Simulation summary

According to r2SCAN ΔSCF on r2SCAN+rVV10 geometries, a surface Ru atom (bonded to 9 Ru, and to N of the adsorbate; 1.2 Å below the adsorbate-free surface's top heavy atom) beside intact adsorbed tBuNH2 on Ru(0001) surface with a 1/4 ML p(2×2) oxygen adlayer in hcp hollow sites (coverage 0.99 per nm²) (remark: its lab check passed, but had no case like this) has a core-level Ru 3d5/2 binding energy (from the Fermi level, calibrated to one measured line) of 279.68 eV, a core-level Ru 3d5/2 binding-energy shift (relative to the substrate's own line) of -0.31 eV, an initial-state part of the Ru 3d5/2 shift (relative to the substrate's own line) of -0.28 eV and a final-state (screening) part of the Ru 3d5/2 shift (relative to the substrate's own line) of -0.03 eV.